{"compound": "ligand-dissociation step Ru(CH2C(CH)CH2)* ⟶ Ru* + CH2C(CH)CH2* at the Ru(10-11) surface", "method": "optB88-vdW//rev-vdW-DF2", "remark": "this method puts whole depositions too far uphill", "energy of reaction with all species adsorbed separately [eV]": 0.03}
{"compound": "clean Co(0001) slab", "system": "etch step XeF2(g) → F (on 3 Co) + XeF (on 2 Co) (XeF2 breaking its Xe-F bond), periodic surface cell, 0.84 nm² in area", "method": "r²SCAN+rVV10", "remark": "not checked against measurements", "reaction energy from the separated reactants to the product [eV]": -2.93}